Calculated properties

HSE06-D3(BJ)//r2SCAN+rVV10 gives the reaction O-H* + SiMe3(NMe2) + MeNH2 → O-SiMe3* + HNMe2 + MeNH2 (first ligand exchange) on α-cristobalite SiO₂(101) with single silanols (one OH per surface Si) at 4.9 per nm² (1.63 nm² surface cell) (remark: not checked against measurements) an E_ads of both co-adsorbed molecules before reaction (negative if bound) of -1.83 eV, an energy of the separated products relative to the separated reactants of -0.93 eV, an overall reaction energy at the best site found, separated reactants to separated products of -1.10 eV, an E(adsorbed products) − E(separated reactants), before desorption of -1.58 eV and an energy cost of releasing both volatile products from the surface into the gas phase of 0.65 eV.